At the HSE06 level, the (100) surface of LaNiGeN (P4/nmm) (5.7 Å film) shows a computed VBM–CBM gap of 0.00 eV.
According to r2SCAN+rVV10, P2WO8 (No. 164) has a computed VBM–CBM gap of 2.14 eV.
At the SCAN level, VMoNi8 (No. 83) shows a computed VBM–CBM gap of 0.00 eV.
According to HSE06, the (11-20) surface of Sr6Pt2Au (P-31m) (7.4 Å film) has a computed VBM–CBM gap of 0.00 eV.
According to HSE06, Ir3Cu4Al3 (No. 10) has a computed VBM–CBM gap of 0.00 eV.
At the HSE12s+SOC level, the (100) surface of In4AlP2Sb3 (C2) (14.6 Å film) shows a computed VBM–CBM gap of 1.24 eV.
At the HSE06 level, the (10-10) surface of Pb5CdS6 (P-3m1) (3.6 Å film) shows a computed VBM–CBM gap of 1.53 eV.
At the rev-vdW-DF2 level, 3R-niobium disulphide shows a computed VBM–CBM gap of 0.00 eV. When NbS2 (phase not stated) is measured, the band gap is 0 eV (a metal, no gap).